Within transition-state theory on ωB97M-V//r2SCAN+rVV10, the reaction O-H* + Ta(NMe2)5 → O-Ta(NMe2)4* + HNMe2 (Ta(NMe2)5 = pentakis(dimethylamido)tantalum) on methylated a-SiO$_2$ slab modeling SiOCH, bearing 2.8 Si-CH$_3$ groups and 1.4 OH groups per nm² (1.45 nm² supercell, gas pressure 10 Pa) (remark: r2SCAN+rVV10 missed its lab check on sticking probabilities; one patch of a glass that a learned potential made; the slab may have a lower form) is found to have a log10 of the net rate per site in s⁻¹, ignoring competing reactions (150 °C) of 4.1, a log10 of the net rate per site in s⁻¹, ignoring competing reactions (250 °C) of 4.1, a log10 of the net rate per site in s⁻¹, ignoring competing reactions (350 °C) of 4.0 and a log10 of the net rate per site in s⁻¹, ignoring competing reactions (450 °C) of 3.7.
Within transition-state theory on rev-vdW-DF2//r2SCAN+rVV10, the reaction C4H12NOSi* + H* → C4H13NOSi at a full inhibitor layer of bis(dimethylamino)dimethylsilane (bound by SiMe2(NMe2)2 + H* → SiC4H12N* + C2H7N; 1.7 per nm²) on a-HfO$_2$ with a surface OH coverage of 6.7 per nm² (cell footprint 1.19 nm²) (remark: r2SCAN+rVV10 missed its lab check on layers' densities and losses; one patch of a glass that a learned potential made) is found to have a log10 of the net rate per site in s⁻¹, ignoring competing reactions (150 °C) of -9.0, a log10 of the net rate per site in s⁻¹, ignoring competing reactions (250 °C) of -3.6, a log10 of the net rate per site in s⁻¹, ignoring competing reactions (350 °C) of 0.0 and a log10 of the net rate per site in s⁻¹, ignoring competing reactions (450 °C) of 2.6.
The reaction Ru(PhEt)(Et-chd) → Ru(PhEt)* + Et-chd* (Ru(PhEt)(Et-chd) = (1-ethyl-1,4-cyclohexadiene)(ethylbenzene)ruthenium) at a full inhibitor layer of bis(dimethylamino)dimethylsilane (bound by SiMe2(NMe2)2 → SiC4H12N* + C2H6N*; 1.1 per nm²) on clean (100)-oriented TiN surface (1.78 nm² supercell, gas pressure 10 Pa) was studied in transition-state theory on rev-vdW-DF2//r2SCAN+rVV10 (remark: not checked against measurements; a by-product's leaving isn't counted; a spectator ligand has slipped on or left its metal; a structure isn't fully relaxed; from a constrained structure, not a true saddle; its electronic state is in doubt; with estimated vibrations), where its log10 of the net rate per site in s⁻¹, ignoring competing reactions (150 °C) equals -28.6, its log10 of the net rate per site in s⁻¹, ignoring competing reactions (250 °C) equals -23.4 and its log10 of the net rate per site in s⁻¹, ignoring competing reactions (350 °C) equals -19.8.
Within transition-state theory on rev-vdW-DF2//r2SCAN+rVV10, the reaction Hf(NMe2)4 → Hf(NMe2)3* + NMe2* (Hf(NMe2)4 = tetrakis(dimethylamido)hafnium) at a full inhibitor layer of benzotriazole (bound by benzotriazole → C6H4N3* + ½ H2; 4.7 per nm²), less one molecule per cell, on bare Cu(111) surface (1.48 nm² supercell, gas pressure 10 Pa) (remark: not checked against measurements; from a constrained structure, not a true saddle; the final products' energy is unknown; the inhibitors move aside, over an unknown barrier; with estimated vibrations) is found to have a log10 of the net rate per site in s⁻¹, ignoring competing reactions (150 °C) of -36.3, a log10 of the net rate per site in s⁻¹, ignoring competing reactions (250 °C) of -30.4 and a log10 of the net rate per site in s⁻¹, ignoring competing reactions (350 °C) of -26.4.
Within transition-state theory on rev-vdW-DF2//r2SCAN+rVV10, the reaction Hf(NEtMe)4 → Hf(NEtMe)3* + NEtMe* (Hf(NEtMe)4 = tetrakis(ethylmethylamido)hafnium) at a full inhibitor layer of butanethiol (bound by BuSH → C4H9S* + ½ H2; 5.7 per nm²), less one molecule per cell, on bare Ru(0001) surface (1.57 nm² supercell, gas pressure 10 Pa) (remark: not checked against measurements; from a constrained structure, not a true saddle; the final products' energy is unknown; with estimated vibrations) is found to have a log10 of the net rate per site in s⁻¹, ignoring competing reactions (150 °C) of -65.4, a log10 of the net rate per site in s⁻¹, ignoring competing reactions (250 °C) of -54.2 and a log10 of the net rate per site in s⁻¹, ignoring competing reactions (350 °C) of -46.6.
Within transition-state theory on HSE06-D3(BJ)//r2SCAN+rVV10, the reaction Mo(CO)6 → Mo(CO)5* + CO at a full inhibitor layer of hexafluoroacetylacetone (enol) (bound by Hhfac + NH2* → C5HO2F6* + NH3; 1.7 per nm²) on amorphous Si$_3$N$_4$ with 4.3×10¹⁴ cm⁻² NH$_2$ and 4.3×10¹⁴ cm⁻² NH (1.16 nm² supercell, gas pressure 10 Pa) (remark: not checked against measurements; its edge-sharing tetrahedra may be unusually reactive; one patch of a glass that a learned potential made; the slab has a lower form; with estimated vibrations) is found to have a log10 of the net rate per site in s⁻¹, ignoring competing reactions (150 °C) of -20.9, a log10 of the net rate per site in s⁻¹, ignoring competing reactions (250 °C) of -17.0 and a log10 of the net rate per site in s⁻¹, ignoring competing reactions (350 °C) of -14.3.
Within transition-state theory on optB88-vdW//r2SCAN+rVV10, the reaction [C5H13O2Si]* + Ru(tmm)(CO)3 → [C5H13O2Si]Ru(tmm)(CO)2* + CO (Ru(tmm)(CO)3 = tricarbonyl(trimethylenemethane)ruthenium) at a full inhibitor layer of trimethoxy(propyl)silane (bound by Si(nPr)(OMe)3 + H* → SiC5H13O2* + CH4O; 2.0 per nm²) on amorphous TiO2 with 4.1 OH per nm² (1.46 nm² cell, gas at 10 Pa) (remark: not checked against measurements; an unconfirmed saddle; one patch of a glass that a learned potential made; with estimated vibrations) is found to have a log10 of the net rate per site in s⁻¹, ignoring competing reactions (150 °C) of -10.3, a log10 of the net rate per site in s⁻¹, ignoring competing reactions (250 °C) of -8.5 and a log10 of the net rate per site in s⁻¹, ignoring competing reactions (350 °C) of -7.3.
The reaction [S]* + HfCp(NMe2)3 → NMe2* + [S]Hf(C5H5)(NMe2)2* (HfCp(NMe2)3 = (cyclopentadienyl)tris(dimethylamido)hafnium) at a full inhibitor layer of benzenethiol (bound by PhSH → C6H5* + S* + ½ H2; 2.0 per nm²) on bare W(110) surface (1.48 nm² supercell, gas pressure 10 Pa) was studied in transition-state theory on optB88-vdW//r2SCAN+rVV10 (remark: not checked against measurements; from a constrained structure, not a true saddle; the product can fall back, so it assumes a further step that takes 1 s; with estimated vibrations), where its log10 of the net rate per site in s⁻¹, ignoring competing reactions (150 °C) equals -19.5, its log10 of the net rate per site in s⁻¹, ignoring competing reactions (250 °C) equals -17.2 and its log10 of the net rate per site in s⁻¹, ignoring competing reactions (350 °C) equals -16.7.